DFT results

CaZnO2 in No. 156; LDA; lowest ω_opt(Γ) (< 0 if imaginary) 103.7 1/cm
Zr5CuPb3 in P63/mcm, at 2 GPa; EAM (force field) (remark: doubtful: it relaxed to a cell whose proportions differ from the given one's by over 8%); lowest ω_opt(Γ) (< 0 if imaginary) -51.20 1/cm
trigonal Te in No. 152; PET-OMat-S+D3(BJ) (machine-learned potential); lowest ω_opt(Γ) (< 0 if imaginary) 81.99 1/cm
InAlO3 in C2/m; PBEsol; lowest ω_opt(Γ) (< 0 if imaginary) 71.77 1/cm